Simulation summary

Within LAK on r2SCAN geometries, a Zn atom (bonded to 4 O at 1.92 to 2.09 Å) in amorphous indium-zinc oxide (1:5 In:Zn) (pristine, quenched model 5) (remark: such values missed their lab check; a learned potential made the glass) is found to have a quadrupole coupling C_Q of ⁶⁷Zn of 26.3 MHz.